Computed values

[PBE0-D3(BJ)/SMD//B3LYP-D4] aqueous oxidation of the Si-B bond of SiH2(OH)-BH3⁻ (a cluster model of boron-doped silicon) by H2O2 with HF, 3 further explicit waters, etchant at 1 mol/L, its parts already together, one-step oxidation (remark: this method missed its lab check; the change with temperature is unreliable; another of the molecules may react from a side branch more easily; B3LYP-D4 and ωB97M-V disagree, so the saddle may be misplaced): log10(k_Eyring/s⁻¹) per bond at 80 °C with 1 mol/L pre-associated etchant = -4.7
[r2SCAN-D4/SMD//B3LYP-D4] aqueous cleavage of the Si-O bond of Si(OH)3-OPO(OH)2 (a cluster model of phosphosilicate glass) by F⁻ with NH4⁺, 3 further explicit waters, etchant at 1 mol/L, its parts already together, associative path (remark: this method missed its lab check; the change with temperature is unreliable): log10(k_Eyring/s⁻¹) per bond at 80 °C with 1 mol/L pre-associated etchant = 7.7
[PBE0-D3(BJ)/SMD//B3LYP-D4] the aqueous cleavage of the Ge-Si bond of GeH2(SiH3)-SiH3 (a cluster model of SiGe) by water (helped by NH3), 3 further explicit waters, etchant at 1 mol/L, direct path with no adduct (remark: this method missed its lab check; the change with temperature is unreliable; ωB97M-V's barriers for Ge and SiGe are far above those from measured etch rates): log10 of the pseudo-first-order Eyring rate constant per bond in s⁻¹ at 80 °C and 1 mol/L etchant = -10.8
[LC-ωPBE-D3(BJ)/SMD//B3LYP-D4] cleavage of the Nb–O bond by H₃PO₄ in water for the NbO(OH)₂-ONbO(OH)₂ cluster model of Nb₂O₅, 3 further explicit waters, etchant at 1 mol/L, a path on which the metal first binds the new group (remark: this method missed its lab check; the change with temperature is unreliable; the metal has fewer neighbors than in many solids, so may react far more easily than its film; the metal may hold too few waters; ωB97M-V's barriers on metals are below measured ones; forms with a further bridge, which can be much lower, were left out): log10 of the pseudo-first-order Eyring rate constant per bond in s⁻¹ at 80 °C and 1 mol/L etchant = 7.3, log10 of the pseudo-first-order Eyring rate constant per bond in s⁻¹ at 160 °C and 1 mol/L etchant = 8.2
[PBE0-D3(BJ)/SMD//B3LYP-D4] Si–N bond cleavage by F⁻ in the silicon nitride cluster model Si(NH₂)₃-NH₂ in aqueous solution, 1 further explicit water, etchant at 1 mol/L, associative path (remark: this method missed its lab check; the change with temperature is unreliable; with so few waters the barrier may be far off; ωB97M-V's Si-N barriers are far below those from measured etch rates): log10 of the pseudo-first-order Eyring rate constant per bond in s⁻¹ at 80 °C and 1 mol/L etchant = 2.3
[r2SCAN-D4/SMD//B3LYP-D4] the aqueous cleavage of the Si-O bond of SiF3-OSiH3 (a cluster model of SiO2) by H3PO4, no further explicit waters, etchant at 1 mol/L, associative path (remark: this method missed its lab check; the change with temperature is unreliable): log10 of the pseudo-first-order Eyring rate constant per bond in s⁻¹ at 80 °C and 1 mol/L etchant = 3.5, log10 of the pseudo-first-order Eyring rate constant per bond in s⁻¹ at 160 °C and 1 mol/L etchant = 3.7
[LC-ωPBE-D3(BJ)/SMD//B3LYP-D4] cleavage of the Hf–O bond by H₃PO₄ in water for the Hf(OH)₃-OHf(OH)₃ cluster model of HfO₂, 2 further explicit waters, etchant at 1 mol/L, a path on which the metal first binds the new group (remark: this method missed its lab check; the change with temperature is unreliable; the metal has fewer neighbors than in many solids, so may react far more easily than its film; the metal may hold too few waters; ωB97M-V's barriers on metals are below measured ones; forms with a further bridge, which can be much lower, were left out): log10 of the pseudo-first-order Eyring rate constant per bond in s⁻¹ at 80 °C and 1 mol/L etchant = 5.4, log10 of the pseudo-first-order Eyring rate constant per bond in s⁻¹ at 160 °C and 1 mol/L etchant = 6.8
[PBE0-D3(BJ)/SMD//B3LYP-D4] H₂O₂-induced Ti–N bond breaking without O–O dissociation at an oxidized titanium nitride surface in water (cluster model: Ti(OH)₃-NHTi(OH)₃), 3 further explicit waters, etchant at 1 mol/L, a path on which the metal first binds the new group (remark: this method missed its lab check; the change with temperature is unreliable; the metal has fewer neighbors than in many solids, so may react far more easily than its film; the metal may hold too few waters; ωB97M-V's barriers on metals are below measured ones; forms with a further bridge, which can be much lower, were left out): log10 of the pseudo-first-order Eyring rate constant per bond in s⁻¹ at 80 °C and 1 mol/L etchant = 8.1
[LC-ωPBE-D3(BJ)/SMD//B3LYP-D4] Si–N bond cleavage by aqueous H₂PO₄⁻ in the silicon nitride cluster model Si(NHSiH₃)(NH₂)₂-NH₂, 3 further explicit waters, etchant at 1 mol/L, associative path (remark: this method missed its lab check; the change with temperature is unreliable; ωB97M-V's Si-N barriers are far below those from measured etch rates): log10 of the pseudo-first-order Eyring rate constant per bond in s⁻¹ at 80 °C and 1 mol/L etchant = 7.8, log10 of the pseudo-first-order Eyring rate constant per bond in s⁻¹ at 160 °C and 1 mol/L etchant = 6.9
[PBE0-D3(BJ)/SMD//B3LYP-D4] cleavage of the Ga–As bond by aqueous OH⁻ in the Ga(OH)₂(H₂O)-AsH₂ cluster model of GaAs, 1 further explicit water, etchant at 1 mol/L, hydrolysis (remark: this method missed its lab check; the change with temperature is unreliable; the metal has fewer neighbors than in many solids, so may react far more easily than its film; the metal may hold too few waters; with so few waters the barrier may be far off; ωB97M-V's barriers on metals are below measured ones): log10 of the pseudo-first-order Eyring rate constant per bond in s⁻¹ at 80 °C and 1 mol/L etchant = -1.0
[r2SCAN-D4/SMD//B3LYP-D4] aqueous-phase In–N bond scission by HF + H₃O⁺ in the InN model cluster In(OH)₂(H₂O)-NHIn(OH)₂(H₂O), 3 further explicit waters, etchant at 1 mol/L, its parts already together, a path on which the metal first binds the new group (remark: this method missed its lab check; the change with temperature is unreliable; the metal has fewer neighbors than in many solids, so may react far more easily than its film; the metal may hold too few waters; ωB97M-V's barriers on metals are below measured ones; forms with a further bridge, which can be much lower, were left out): log10(k_Eyring/s⁻¹) per bond at 80 °C with 1 mol/L pre-associated etchant = 1.7
[ωB97M-V/SMD//B3LYP-D4] the aqueous cleavage of the Ge-O bond of Ge(OH)3-OH by HF with H3O⁺, 3 further explicit waters, etchant at 1 mol/L, its parts already together, associative path (remark: this method missed its lab check): log10(k_Eyring/s⁻¹) per bond at 25 °C with 1 mol/L pre-associated etchant = 6.9
[PBE0-D3(BJ)/SMD//B3LYP-D4] corner-site SiF-Si bond of a Si10 cluster model of H-terminated Si(111), oxidized in water by HO₂⁻, 3 further explicit waters, etchant at 1 mol/L, multistep oxidation (remark: this method missed its lab check; the change with temperature is unreliable): log10 of the pseudo-first-order Eyring rate constant per bond in s⁻¹ at 80 °C and 1 mol/L etchant = 5.6
[ωB97M-V/C-PCM//B3LYP-D4] cleavage of the In–As bond by HF in water for the In(OH)₂(H₂O)-AsH₂ cluster model of InAs, no further explicit waters, etchant at 1 mol/L, a path on which the metal first binds the new group (remark: this method missed its lab check; the change with temperature is unreliable; the metal has fewer neighbors than in many solids, so may react far more easily than its film; the metal may hold too few waters; ωB97M-V's barriers on metals are below measured ones): log10 of the pseudo-first-order Eyring rate constant per bond in s⁻¹ at 80 °C and 1 mol/L etchant = -9.2
[PBE0-D3(BJ)/SMD//B3LYP-D4] Si–N bond cleavage by aqueous H₂F₃⁻ in the silicon nitride cluster model Si(NH₂)(OH)₂-N(SiH₃)₂, 3 further explicit waters, etchant at 1 mol/L, associative path (remark: this method missed its lab check; the change with temperature is unreliable; probably overstates the barrier, as another protonated group would leave first; ωB97M-V's Si-N barriers are far below those from measured etch rates): log10 of the pseudo-first-order Eyring rate constant per bond in s⁻¹ at 80 °C and 1 mol/L etchant = 7.2
[PBE0-D3(BJ)/SMD//B3LYP-D4] cleavage of the W–O bond by HF in water for the WO₂(OH)-OWO₂OH cluster model of WO₃, 4 further explicit waters, etchant at 1 mol/L, a path on which the metal first binds the new group (remark: this method missed its lab check; the change with temperature is unreliable; the metal has fewer neighbors than in many solids, so may react far more easily than its film; the metal may hold too few waters; ωB97M-V's barriers on metals are below measured ones; forms with a further bridge, which can be much lower, were left out): log10 of the pseudo-first-order Eyring rate constant per bond in s⁻¹ at 80 °C and 1 mol/L etchant = 5.3
[PBE0-D3(BJ)/SMD//B3LYP-D4] Si-Ge bond oxidation of the SiGe model cluster SiH₂(OH)-GeH₃ by aqueous peroxyacetic acid/HF, 3 further explicit waters, etchant at 1 mol/L, its parts already together, multistep oxidation (remark: this method missed its lab check; the change with temperature is unreliable; ωB97M-V's barriers for Ge and SiGe are far above those from measured etch rates): log10(k_Eyring/s⁻¹) per bond at 80 °C with 1 mol/L pre-associated etchant = -0.5
[r2SCAN-D4/SMD//B3LYP-D4] aqueous-phase reaction of HF plus H₃O⁺ with the titanium silicate model cluster Ti(OSiH₃)₂(OH)–OSiH₃ that breaks the Ti–O bond, 3 further explicit waters, etchant at 1 mol/L, its parts already together, a path on which the metal first binds the new group (remark: this method missed its lab check; the change with temperature is unreliable; the metal has fewer neighbors than in many solids, so may react far more easily than its film; the metal may hold too few waters; ωB97M-V's barriers on metals are below measured ones; forms with a further bridge, which can be much lower, were left out): log10(k_Eyring/s⁻¹) per bond at 80 °C with 1 mol/L pre-associated etchant = 8.2
[r2SCAN-D4/SMD//B3LYP-D4] aqueous oxidation of the Si-H bond of Si(SiH3)(PH2)(OH)-H (a cluster model of silicon with phosphorus) by peracetic acid, 3 further explicit waters, etchant at 1 mol/L, multistep oxidation (remark: this method missed its lab check): log10 of the pseudo-first-order Eyring rate constant per bond in s⁻¹ at 25 °C and 1 mol/L etchant = 2.2
[LC-ωPBE-D3(BJ)/SMD//B3LYP-D4] aqueous oxidation of the Si-H bond of Si(OSiH₃)₃-H (a cluster model of silicon's native oxide) by Cl₂, 3 further explicit waters, etchant at 1 mol/L, one-step oxidation (remark: this method missed its lab check; the change with temperature is unreliable): log10 of the pseudo-first-order Eyring rate constant per bond in s⁻¹ at 80 °C and 1 mol/L etchant = 4.2
[r2SCAN-D4/SMD//B3LYP-D4] hydrolysis of the Si–C bond of Si(CH₃)(OH)₂-CH₃ (a low-k organosilicate cluster model) in aqueous solution, 3 further explicit waters, in pure water, dissociative path (remark: this method missed its lab check; the change with temperature is unreliable): lg(k/s⁻¹) per bond from Eyring theory in pure H2O at 80 °C = -14.5, lg(k/s⁻¹) per bond from Eyring theory in pure H2O at 160 °C = -11.0
[PBE0-D3(BJ)/SMD//B3LYP-D4] peracetic acid (PAA) oxidation of the Si–Si bond of the Si model cluster SiF₃–SiH(SiH₃)₂ in aqueous solution, 3 further explicit waters, etchant at 1 mol/L, multistep oxidation (remark: this method missed its lab check; the change with temperature is unreliable): log10 of the pseudo-first-order Eyring rate constant per bond in s⁻¹ at 80 °C and 1 mol/L etchant = 5.4
[PBE0-D3(BJ)/SMD//B3LYP-D4] cleavage of the Si–O bond by aqueous OH⁻ in the SiF₃-OSiH₃ cluster model of SiO₂, 1 further explicit water, etchant at 1 mol/L, associative path (remark: this method missed its lab check; the change with temperature is unreliable; with so few waters the barrier may be far off): log10 of the pseudo-first-order Eyring rate constant per bond in s⁻¹ at 80 °C and 1 mol/L etchant = 1.1
[LC-ωPBE-D3(BJ)/SMD//B3LYP-D4] the aqueous cleavage of the B-N bond of B(OH)2-NHBH2 (a cluster model of boron nitride) by water, 3 further explicit waters, in pure water, associative path (remark: this method missed its lab check; a lower path may exist): lg(k/s⁻¹) per bond from Eyring theory in pure H2O at 25 °C = -3.6
[ωB97M-V/C-PCM//B3LYP-D4] Si(OH)₃-NHSiH₃ + HF reaction in water (Si–N bond breaking, silicon nitride cluster model), 2 further explicit waters, etchant at 1 mol/L, associative path (remark: this method missed its lab check; the change with temperature is unreliable; ωB97M-V's Si-N barriers are far below those from measured etch rates): log10 of the pseudo-first-order Eyring rate constant per bond in s⁻¹ at 80 °C and 1 mol/L etchant = 2.5
[DLPNO-CCSD(T)/CBS//B3LYP-D4 plus ωB97M-V/SMD solvation] the aqueous cleavage of the Ga-As bond of Ga(OH)2(H2O)-AsH2 (a cluster model of GaAs) by HF, no further explicit waters, etchant at 1 mol/L, a path on which the metal first binds the new group (remark: this method missed its lab check; the change with temperature is unreliable; the metal has fewer neighbors than in many solids, so may react far more easily than its film; the metal may hold too few waters; ωB97M-V's barriers on metals are below measured ones): log10 of the pseudo-first-order Eyring rate constant per bond in s⁻¹ at 80 °C and 1 mol/L etchant = -1.2
[ωB97M-V/SMD//B3LYP-D4] aqueous cleavage of the B-O bond of [B(OH)F2-OSiH3]⁻ (a cluster model of borosilicate glass) by HF with H3O⁺, 3 further explicit waters, etchant at 1 mol/L, its parts already together, dissociative path (remark: this method missed its lab check; the change with temperature is unreliable): log10(k_Eyring/s⁻¹) per bond at 80 °C with 1 mol/L pre-associated etchant = 5.4
[LC-ωPBE-D3(BJ)/SMD//B3LYP-D4] the aqueous oxidation of the Si-Si bond of Si(OH)3-SiH2PH2 (a cluster model of phosphorus-doped silicon) by HO2⁻, 3 further explicit waters, etchant at 1 mol/L, multistep oxidation (remark: this method missed its lab check; the change with temperature is unreliable): log10 of the pseudo-first-order Eyring rate constant per bond in s⁻¹ at 80 °C and 1 mol/L etchant = 2.5
[ωB97M-V/C-PCM//B3LYP-D4] water-induced Cd–Te bond scission in aqueous Cd(OH)(H₂O)₂-TeH (a molecular model of CdTe), 3 further explicit waters, in pure water, hydrolysis (remark: this method missed its lab check; the change with temperature is unreliable; the metal has fewer neighbors than in many solids, so may react far more easily than its film; the metal may hold too few waters; ωB97M-V's barriers on metals are below measured ones): lg(k/s⁻¹) per bond from Eyring theory in pure H2O at 80 °C = 2.8, lg(k/s⁻¹) per bond from Eyring theory in pure H2O at 160 °C = 4.0
[PBE0-D3(BJ)/SMD//B3LYP-D4] Si–H bond-breaking reaction of the model silicon cluster Si(SiH₃)F₂-H with NH₂O⁻ in water, 3 further explicit waters, etchant at 1 mol/L, associative path (remark: this method missed its lab check; the change with temperature is unreliable): log10 of the pseudo-first-order Eyring rate constant per bond in s⁻¹ at 80 °C and 1 mol/L etchant = 4.9
[r2SCAN-D4/SMD//B3LYP-D4] the aqueous cleavage of the Ga-O bond of Ga(OH)2(H2O)-OIn(OH)2(H2O) (a cluster model of an oxide of In, Ga, Zn or Sn, such as IGZO or ITO) by oxalic acid, 3 further explicit waters, etchant at 1 mol/L, a path on which the metal first binds the new group (remark: this method missed its lab check; the change with temperature is unreliable; the metal has fewer neighbors than in many solids, so may react far more easily than its film; the metal may hold too few waters; ωB97M-V's barriers on metals are below measured ones; forms with a further bridge, which can be much lower, were left out): log10 of the pseudo-first-order Eyring rate constant per bond in s⁻¹ at 80 °C and 1 mol/L etchant = 5.2
[r2SCAN-D4/SMD//B3LYP-D4] aqueous cleavage of the Si-Si bond of Si(OH)-Si across the dimer of a nine-atom cage cut from Si(100) and capped with H (a cluster model of silicon) by F⁻, 3 further explicit waters, etchant at 1 mol/L, associative path (remark: this method missed its lab check; the change with temperature is unreliable): log10 of the pseudo-first-order Eyring rate constant per bond in s⁻¹ at 80 °C and 1 mol/L etchant = 5.8